Calculated properties

compound	system	method	remark	result
hydroxylated monoclinic ZrO2(-111), with 4.5 bridging OH per nm²	reaction O-H* + HfCl4 → O-HfCl3* + HCl (first ligand exchange), 1.33 nm² cell	ωB97M-V//r2SCAN+rVV10	r2SCAN+rVV10 missed its lab check on barriers	ETS relative to separated reactants -2.40 eV; backward barrier from an intermediate 1.13 eV; overall barrier height, largest energy difference between any state and a later, higher one, counting desorption 1.36 eV
one Cl atom replacing one O atom in a-InGaZnO₄ cooled at a rate of 270 K ps⁻¹	at an O site originally bonded to Ga at 1.90 Å, Ga at 2.04 Å, In at 2.12 Å, In at 2.30 Å	HSE06 (relaxed in HSE06)	a learned potential made the glass; not checked against measurements; one site in one model; includes a lasting rearrangement of the glass	(+/-) level's depth below the conduction band minimum -0.74 eV